Computed values

1. Sb4SSe5 (C2/m), -2.4% biaxial strain in the (001) plane: DFT-r2SCAN V/N 28.3 Å³ per atom
2. Pd2AgCu2In (P-6m2), at 12 GPa: PET-OMat-S (machine-learned potential) V/N 14.4 Å³ per atom
3. triclinic Mo2 W1 (P-1, No. 2), under 5 GPa: optPBE-vdW V/N 15.8 Å³ per atom
4. tetragonal Mg2 Pb2 Se5 Sn1 (I4/mmm, No. 139), under 4 GPa: PET-OMAD-S (machine-learned potential) V/N 23.4 Å³ per atom